First-principles data

r²SCAN+rVV10 predicts that an O atom occupying a P lattice site (OP) in Ti4N2PSb [P-6m2, No. 187] (1 in 4) has an energy of substitution of -1.93 eV.
rVV10 gives a film with its surfaces parallel to the (11-20) planes of magnesium mercury iodide (MgHgI2) (about 8 Å thick (on the ordered crystal's own axes), with Br for the outermost I) an average nearest-neighbor distance of 2.807 angstrom, a geometric thickness (center to center of the outermost atoms) of 7.116 angstrom and a separation between a replacement atom and the closest atom in the rest of the thin film of 2.543 angstrom.
DFT (r2SCAN) predicts that the neutral Sb vacancy (VSb) in gold silver antimonide (AuAgSb) [F-43m, No. 216] (24-atom cell) has an average outward displacement of the defect's nearest neighbors of 0.087 angstrom and a largest displacement of a host atom of 0.107 angstrom.
SevenNet-0 (machine-learned potential) gives intermetallic ScHf2Zn9 [C2/m, No. 12] a wavenumber of the lowest-lying optical phonon at the Brillouin zone centre (negative if imaginary) of -44.34 cm-1.
DFT (PBEsol) predicts that the (100) surface of Ag5Se2S [Imm2] (6.6 Å film) (remark: doubtful: the cells may differ in a second way, such as a distortion that only some of them made, so their differences needn't come from the stated change) has a surface formation energy of 0.29 J m⁻².
rVV10 gives the (100) surface of Zr2CoNi [P21/m] (9.8 Å film) (remark: doubtful: it includes the strain energy of another functional's geometry) a surface formation energy of 1.76 J m⁻².
PET-MAD-S 1.6 (machine-learned potential) predicts that the intermetallic BaAu3Bi3 (0001) surface [P63/m, No. 176] (9.6 Å film) has a surface formation energy of 0.47 J m⁻².
PET-OMat-S (machine-learned potential) gives an In atom occupying an Y lattice site (InY) in yttrium bismuth oxide (Y2BiO2) [I4/mmm, No. 139] (1 in 10) an energy of substitution of 4.85 eV.
DFT (r2SCAN) gives a (001) film of WCr2 (about 13 Å thick, with Mo for the outermost Cr) a calculated energy gap of 0.00 eV.
DFT (r2SCAN) gives yttrium carbide (YC2) [C2/m, No. 12] a unit-cell parameter a of 5.160 angstrom, a b of 5.081 angstrom and a cell length c of 6.140 angstrom.
DFT (r2SCAN) gives a N atom occupying an O lattice site (NO) (next to 2 Cd, 1 Mg and 1 Zn) in magnesium cadmium zinc oxide (MgCdZn2O4) [Pm, No. 6] (12.5% N) a unit-cell parameter a of 5.396 angstrom, a b of 3.260 angstrom, a cell length c of 5.898 angstrom, an average distance from the dopant site to its 4 nearest neighbors of 2.071 angstrom and a per-atom volume change ΔV/V_0 of 0.651 %.
r²SCAN+D4 gives a neutral O interstitial (O_i) in hexagonal LaH3O3 (28-atom cell, from the pure elements) (remark: doubtful: it includes the strain energy of another functional's geometry) a defect formation enthalpy ΔH_f of 0.62 eV.
hybrid DFT (HSE06) gives Au substituting for Ru in SrRuIr2Ga4 [R-3m] (1 in 4) (remark: doubtful: it includes the strain energy of another functional's geometry) an energy of substitution of 1.13 eV.
vdW-DF-cx gives the intermetallic Pt2Pd7 (10-10) surface [P-62m, No. 189] (6.6 Å film) a work function of 5.52 eV.
PET-OMat-S (machine-learned potential) gives intermetallic Co7Pd4Ni5 [Pmm2, No. 25] a heat of formation of 0.06 eV/atom.
MGGAC predicts that the intermetallic Ru2PtNiAl4 (110) surface [P4mm, No. 99] (10.6 Å film) has a density of states within about 0.2 eV of the Fermi energy of 0.434 states/eV per atom.
hybrid DFT (HSE06) predicts that zirconium titanium nitride (ZrTi2N4) [Cmcm, No. 63] has a heat of formation of -1.63 eV/atom.
r²SCAN+D3(BJ) gives vanadium molybdenum tantalum sulfide (VMo2TaS8) [Imm2, No. 44] a density of states within about 0.4 eV of the Fermi energy of 0.154 states/eV per atom, a spin polarisation near the Fermi level of -46.20 % and a largest single-site spin moment (m_max) of 1.236 Bohr magnetons.
optB88-vdW gives a (11-20) slab of zirconium tantalum tungsten carbide (ZrTa2WC4) [R3m, No. 160] (6.3 Å film) a work function of 4.23 eV.
hybrid DFT (HSE06) predicts that the CaRuAsF (100) surface [P4/nmm, No. 129] (4.0 Å film) has an electron affinity χ of 3.68 eV.
r²SCAN-L predicts that a two-dimensional crystal of niobium silver fluoride (Nb2AgF12) [P-1, No. 2] (2 layers) has a density of states within about 0.2 eV of the Fermi energy of 0.376 states/eV per atom.
r²SCAN+SOC gives a (11-20) slab of indium gallium arsenide (InGaAs2) [R-3m, No. 166] (9.6 Å film) a work function of 4.82 eV.
HSE12s predicts that a Sn atom occupying a Ga lattice site (SnGa) in a sheet of nickel gallium telluride (Ni3GaTe2) (25% Sn) has a work function of 4.56 eV.
BEEF-vdW gives Zr2Cu2GeSiSb2 [P-4m2, No. 115] a density of states within about 0.4 eV of the Fermi energy of 0.260 states/eV per atom.